Computed values

Task: estimate the PBEsol on HSE06 bands + SOC result for ordered Sc<sub>0.5</sub>In<sub>0.5</sub>N (P3m1, #156) ([1-100] axis strained uniaxially by -3%).
Answer: orientation-averaged electron mobility at 300 K 719.1 cm²/Vs, electron mobility along the stress direction at 300 K 871.6 cm²/Vs, μ<sub>n</sub> (⊥ stress, avg., 300 K) 642.9 cm²/Vs, one-third of the trace of the hole mobility tensor at 300 K 35.23 cm²/Vs, hole mobility along the stress direction at 300 K 74.83 cm²/Vs and average μ<sub>h</sub> normal to the stress axis at 300 K 15.42 cm²/Vs

Task: estimate the PBEsol on HSE06 bands + SOC result for ordered Hf<sub>0.5</sub>Zr<sub>0.5</sub>RhP (R3m, #160).
Answer: orientation-averaged electron mobility at 300 K 168.5 cm²/Vs, electron mobility in the ab plane at 300 K 168.0 cm²/Vs, 300 K electron mobility along the crystallographic c-axis 169.5 cm²/Vs, one-third of the trace of the hole mobility tensor at 300 K 184.7 cm²/Vs, hole mobility within the (001) plane at 300 K 181.2 cm²/Vs and hole mobility along the c axis at 300 K 191.7 cm²/Vs

Task: estimate the PBEsol on HSE06 bands + SOC result for GeSi2 (P-3m1) (remark: doubtful).
Answer: orientation-averaged electron mobility at 300 K 1298 cm²/Vs, electron mobility in the ab plane at 300 K 1321 cm²/Vs, 300 K electron mobility along the crystallographic c-axis 1251 cm²/Vs, one-third of the trace of the hole mobility tensor at 300 K 1303 cm²/Vs and hole mobility within the (001) plane at 300 K 1465 cm²/Vs

Q: What does PBEsol on HSE06 bands + SOC give for ordered RbLiS<sub>0.5</sub>Se<sub>0.5</sub> (P4mm, #99)?
A: The orientation-averaged electron mobility at 300 K is 70.78 cm²/Vs, the electron mobility in the ab plane at 300 K is 70.69 cm²/Vs and the 300 K electron mobility along the crystallographic c-axis is 70.96 cm²/Vs.

Task: estimate the PBEsol on HSE06 bands + SOC result for SiP (R3m) (at 2 GPa).
Answer: orientation-averaged electron mobility at 300 K 607.3 cm²/Vs, electron mobility in the ab plane at 300 K 702.1 cm²/Vs, 300 K electron mobility along the crystallographic c-axis 417.7 cm²/Vs and hole mobility within the (001) plane at 300 K 243.3 cm²/Vs

Q: What does PBEsol on HSE06 bands + SOC give for sphalerite ZnSe ([110] axis strained uniaxially by +3%)?
A: The orientation-averaged electron mobility at 300 K is 714.8 cm²/Vs, the electron mobility along the stress direction at 300 K is 721.3 cm²/Vs, the μ<sub>n</sub> (⊥ stress, avg., 300 K) is 711.5 cm²/Vs, the one-third of the trace of the hole mobility tensor at 300 K is 84.02 cm²/Vs, the hole mobility along the stress direction at 300 K is 52.60 cm²/Vs and the average μ<sub>h</sub> normal to the stress axis at 300 K is 99.73 cm²/Vs.
Experiment gives unstrained ZnSe (F-43m) an electron mobility of 0.053 m²/(V s) (300 K). Experiment gives unstrained ZnSe (zincblende, F-43m) a hole mobility of 28 cm²/(V s) (300 K, intrinsic).

Task: estimate the PBEsol on HSE06 bands + SOC result for Na<sub>3</sub>AuO (Pm-3m, #221) (under biaxial strain of +2% in the (001) plane).
Answer: orientation-averaged electron mobility at 300 K 125.9 cm²/Vs, average electron mobility in the strained plane at 300 K 132.9 cm²/Vs and μ<sub>e</sub> at 300 K (⊥ strained plane) 111.9 cm²/Vs

Task: estimate the PBEsol on HSE06 bands + SOC result for ZnTiN<sub>2</sub> (I-42d, #122).
Answer: orientation-averaged electron mobility at 300 K 244.8 cm²/Vs, electron mobility in the ab plane at 300 K 242.3 cm²/Vs, 300 K electron mobility along the crystallographic c-axis 249.8 cm²/Vs, one-third of the trace of the hole mobility tensor at 300 K 74.13 cm²/Vs, hole mobility within the (001) plane at 300 K 78.80 cm²/Vs and hole mobility along the c axis at 300 K 64.78 cm²/Vs

Task: estimate the PBEsol on HSE06 bands + SOC result for Ga4P3As (P-43m).
Answer: orientation-averaged electron mobility at 300 K 481.1 cm²/Vs and one-third of the trace of the hole mobility tensor at 300 K 308.9 cm²/Vs
In experiments on GaP0.75As0.25 (alloy, F-43m), the electron mobility is 90 cm²/(V s) (single crystal, 2.1e+18 carriers per cm³, 300 K, Te doped).

Task: estimate the PBEsol on HSE06 bands + SOC result for rutile SnO<sub>2</sub>.
Answer: orientation-averaged electron mobility at 300 K 376.7 cm²/Vs, electron mobility in the ab plane at 300 K 324.2 cm²/Vs and 300 K electron mobility along the crystallographic c-axis 481.6 cm²/Vs
When it is measured, the electron mobility is 240 cm²/(V s) (rutile, highest reported, undoped), the electron mobility is 260 cm²/(V s) and the electron mobility is 240 cm²/(V s) (approximate).

Q: What does PBEsol on HSE06 bands + SOC give for half-Heusler LiMgP (F-43m)?
A: The orientation-averaged electron mobility at 300 K is 271.1 cm²/Vs and the one-third of the trace of the hole mobility tensor at 300 K is 48.44 cm²/Vs.

Q: What does PBEsol on HSE06 bands + SOC give for HfRuTe (F-43m, #216)?
A: The orientation-averaged electron mobility at 300 K is 652.1 cm²/Vs and the one-third of the trace of the hole mobility tensor at 300 K is 118.9 cm²/Vs.

Q: What does PBEsol on HSE06 bands + SOC give for N (Cmcm, #63)?
A: The orientation-averaged electron mobility at 300 K is 11.42 cm²/Vs, the electron mobility along the stress direction at 300 K is 8.601 cm²/Vs and the μ<sub>n</sub> (⊥ stress, avg., 300 K) is 12.82 cm²/Vs.

Q: What does PBEsol on HSE06 bands + SOC give for Ga<sub>2</sub>AlSb<sub>3</sub> (I-4m2, #119)?
A: The orientation-averaged electron mobility at 300 K is 13010 cm²/Vs, the electron mobility in the ab plane at 300 K is 13450 cm²/Vs, the 300 K electron mobility along the crystallographic c-axis is 12120 cm²/Vs, the one-third of the trace of the hole mobility tensor at 300 K is 758.9 cm²/Vs, the hole mobility within the (001) plane at 300 K is 766.2 cm²/Vs and the hole mobility along the c axis at 300 K is 744.4 cm²/Vs.

Task: estimate the PBEsol on HSE06 bands + SOC result for wurtzite MgSe (P6<sub>3</sub>mc, #186) ([11-20] axis strained uniaxially by +1.5%).
Answer: orientation-averaged electron mobility at 300 K 287.5 cm²/Vs, electron mobility along the stress direction at 300 K 300.5 cm²/Vs, μ<sub>n</sub> (⊥ stress, avg., 300 K) 281.0 cm²/Vs, one-third of the trace of the hole mobility tensor at 300 K 21.73 cm²/Vs, hole mobility along the stress direction at 300 K 11.70 cm²/Vs and average μ<sub>h</sub> normal to the stress axis at 300 K 26.74 cm²/Vs

Task: estimate the PBEsol on HSE06 bands + SOC result for RbSnP (P3m1, #156).
Answer: orientation-averaged electron mobility at 300 K 747.9 cm²/Vs, electron mobility in the ab plane at 300 K 833.7 cm²/Vs, 300 K electron mobility along the crystallographic c-axis 576.3 cm²/Vs, one-third of the trace of the hole mobility tensor at 300 K 65.89 cm²/Vs, hole mobility within the (001) plane at 300 K 24.07 cm²/Vs and hole mobility along the c axis at 300 K 149.6 cm²/Vs